Simulation summary

According to WC, a (010)-oriented slab of HfWO4 (approximately 10 Å in thickness, {110}-oriented in the parent tetragonal frame, sulfur in place of the outermost oxygen) has a density of states within about 0.2 eV of the Fermi level of 0.590 states/eV per atom. At the PBE+SOC level, Cu3Au-type HfIr3 shows a density of states within about 0.2 eV of the Fermi level of 0.696 states/eV per atom and a mean Fermi velocity of 4.792 10⁵ m/s. At the PBEsol level, the (110) surface of TiRhCoAl (P4mm) (4.2 Å film) shows a density of states within about 0.2 eV of the Fermi level of 0.734 states/eV per atom. According to r2SCAN, a (100)-oriented surface of Fe5Ni2 (C2/m) (12.2 Å thin film) has a density of states within about 0.2 eV of the Fermi level of 0.800 states/eV per atom, a spin polarisation near the Fermi level of -64.33 % and a largest spin moment on one atom of 2.909 μB. At the PBE level, a (100)-oriented surface of LaIrNiAs2 (P4/nmm) (6.5 Å thin film) shows a density of states within about 0.2 eV of the Fermi level of 0.733 states/eV per atom. At the LDA+SOC level, a two-dimensional structure of NbS2 (P6_3/mmc) (2-layer) shows a density of states within about 0.2 eV of the Fermi level of 0.824 states/eV per atom. According to LDA, a (111)-oriented surface of B32 LiZn (3.5 Å thin film) (remark: doubtful) has a density of states within about 0.2 eV of the Fermi level of 0.584 states/eV per atom. According to PBE+D3(BJ), a sheet of HgSnSe3 (P3m1) (1 layer) has a density of states within about 0.2 eV of the Fermi level of 0.366 states/eV per atom. According to PBE, AgAl6 (C2/m) has a density of states within about 0.2 eV of the Fermi level of 0.374 states/eV per atom. At the PBEsol level, a (110)-oriented slab of MnFePdSi (slab thickness of about 8 Å) shows a density of states within about 0.2 eV of the Fermi level of 0.723 states/eV per atom, a spin polarisation near the Fermi level of 13.43 % and a largest spin moment on one atom of 3.543 μB. According to PBE, a (110)-oriented surface of NaCl-type HfC (9.7 Å thin film) has a density of states within about 0.2 eV of the Fermi level of 0.307 states/eV per atom. At the LDA level, a (010)-oriented surface of GeSiP2 (Cm) (5.2 Å thin film) shows a density of states within about 0.2 eV of the Fermi level of 0.489 states/eV per atom. According to PBEsol, the (10-11) surface of rhombohedral Sb (R-3m) (18.0 Å film) has a density of states within about 0.2 eV of the Fermi level of 0.180 states/eV per atom. According to PBEsol, a (110)-oriented surface of RuCuAl2 (Cmme) (8.6 Å thin film) has a density of states within about 0.2 eV of the Fermi level of 0.510 states/eV per atom. At the PBE level, the (100) surface of KIn2Ga2 (I4/mmm) (9.2 Å film) (remark: doubtful) shows a density of states within about 0.2 eV of the Fermi level of 0.457 states/eV per atom. According to LDA (VWN), a (100)-oriented surface of GaSb (I-4m2) (13.6 Å thin film) has a density of states within about 0.2 eV of the Fermi level of 0.438 states/eV per atom.